{"formula": "PtAsTe", "sg": "Pmn2_1", "xc": "BLYP", "atomic volume [Å³/atom]": 24}